Q: What does HSE06@PBE give for AlBiO3 in P4mm, no. 99?
A: The calculated smallest valence-to-conduction band gap at the same k-point is 3.494 eV.